Al2IClBr4 in P1 by GW (G0W0@PBE) => theoretical lowest direct bandgap 5.218 eV
Hf2TiRh3Ni2B in Amm2 by vdW-DF2 => formation energy from the elements -0.7 eV per atom
quaternary Heusler VFeCoSi, lattice fixed to that of VFeCoGa by r2SCAN meta-GGA => electronic density of states near the Fermi level (within about 0.2 eV) 0.311 states/eV per atom, mean Fermi velocity ⟨vF⟩ 2.291 10⁵ m/s, spin polarization around the Fermi energy 87.05 %, largest atomic spin magnetic moment 1.253 μ_B
ordered MgSe0.8Te0.2 in R3m by DFT (PBEsol) => C13 30.58 GPa, C33 72.97 GPa, C44 11.83 GPa, Poisson's ratio νH in the Hill approximation 0.357, longitudinal wave speed cL in a polycrystal 4.311 km s⁻¹, transverse acoustic velocity vT in polycrystalline form 2.034 km s⁻¹
NbTiSiGe3 in C2 by r2SCAN meta-GGA => electronic density of states near the Fermi level (within about 0.2 eV) 0.314 states/eV per atom, Drude plasma energy ħω_p averaged over directions 4.261 eV, direction-averaged ρλ 19.16 10⁻¹⁶ Ω m²
CaWO4 in I41/a by DFT-LDA => formation energy from the elements -3.0 eV per atom; vs lab value: formation enthalpy = -1623 kJ/mol, or -2.8035 eV/atom (298 K)
Sc3S4 in I4/mmm, -0.8% biaxial strain in the (100) plane by r2SCAN meta-GGA => ρ(300 K) 24 micro-ohm cm
Cd5HgSe4Te2 in P3m1, +4.5% strain along [11-20], no Poisson relaxation by r2SCAN meta-GGA (remark: doubtful: the gap is so narrow that the bands may be crossed or inverted) => theoretical band gap Eg 0.1 eV
LuCo in P21/m by DFT (PBEsol) => volume per atom 18 Å³ per atom
CsRbH2S2 in Pm by r2SCAN meta-GGA (remark: doubtful: the differences between the cells may be largely numerical noise or rounding; without LO-TO splitting) => highest-frequency Γ mode without LO–TO splitting 2661 cm⁻¹
phenacite-type Ge3N4, at a pressure of 15 GPa by r2SCAN meta-GGA => theoretical band gap Eg 3.4 eV
ScAg3As2O8 in C2/m, +2% uniaxial strain along [010] by r²SCAN+D3(BJ)-ATM+SOC => volume per atom 13 Å³ per atom
BaZn2Sn in R-3m by DFT (PBEsol) (remark: doubtful) => ωp ∥ c 4.067 eV
Mg2ZnTe3 in P6_3/mcm by SCAN => formation energy from the elements -0.7 eV per atom
Ag2ZnSiS2TeSe in P1 by HSE06 hybrid DFT => formation energy from the elements -0.5 eV per atom
Ni3Se5O in R3 by HSE06 hybrid DFT => electronic density of states near the Fermi level (within about 0.4 eV) 0.311 states/eV per atom
Hf4CN3 in Amm2 by HSE06 hybrid DFT => formation energy from the elements -1.1 eV per atom
Hf2ZnIn in P4/mmm by DFT-LDA => electronic density of states near the Fermi level (within about 0.4 eV) 0.807 states/eV per atom
MgHgZn2O4 in Pmm2 by DD-RSH-CAM => theoretical lowest direct bandgap 2.318 eV
CuAuO2 in R-3m by MACE-MPA-0 (machine-learned potential) (remark: without LO-TO splitting) => highest-frequency Γ mode without LO–TO splitting 552 cm⁻¹
Ta2NbWRu2 in Cmmm, +1.5% uniaxial strain along [001] by HSE06 hybrid DFT => electronic density of states near the Fermi level (within about 0.2 eV) 0.422 states/eV per atom, energy difference ΔE with respect to the unstrained lattice 4.287 meV/atom, uniaxial stress (+ tensile, − compressive) 5.213 GPa
MoGeSi in I4mm by DFT (PBEsol) => ρ(300 K) 19 micro-ohm cm
TaVPt2Al2 in P-4m2 by AM05 => theoretical band gap Eg 0.0 eV
AgInSn in Pmc2_1 by TM => electronic density of states near the Fermi level (within about 0.4 eV) 0.387 states/eV per atom